DFT results

| Crystal | Space group | System | Theory | Remark | Result |
|---|---|---|---|---|---|
| tetragonal WSi2 (tungsten disilicide) | I4/mmm | Re_i | PBEsol on r²SCAN geometries | not checked against measurements; may not be converged with the cell's size | Re defect formation energy (reference: elemental bulk Re) 8.19 eV |
| hydroxylated monoclinic HfO2(-111) slab carrying 2.3 bridging and 2.3 terminal OH groups per square nanometer | - | gain peak (mostly the scissor of CH2 bonded to C and Ga) in the infrared difference spectrum (after less before, reacting groups only, field normal to the surface, 20 cm-1 line width) of the step O-H* + GaEt3 → O-GaEt2* + C2H6, 1.3 nm² supercell | r²SCAN+rVV10 | not checked against measurements; the product may have lower forms | infrared intensity per cell of a single line as high as the gain peak 2.0 km/mol |
| first intermediate formed when HF2⁻ cleaves the Si-Si bond of Si(SiH3)F2-SiH3 (a cluster model of silicon) in aqueous solution | - | 4 further explicit waters, etchant at 1 mol/L, associative path; at this point: adduct | ωB97M-V/SMD//B3LYP-D4 | - | Wiberg bond index of the Si–Si bond to the leaving group 0.92; IAO charge on the central Si atom 1.22 e; IAO atomic charge on the departing Si atom 0.30 e |
| vacant Ga site near the interface of pseudomorphic Al0.5Ga0.5N on GaN(0001) | - | 4.2-Å depth in GaN relative to interface 2, (000-1) (N-polar) GaN face adjoining Al0.5Ga0.5N, bonded to 4 N atoms | DFT-HSE06 | one site in one model | net spin moment, q = -2 1 μB; shortest N-N distance across the vacancy in charge state -2 3.47 Å; highest Hirshfeld atomic spin density, on N, q = -2 0.74 μB |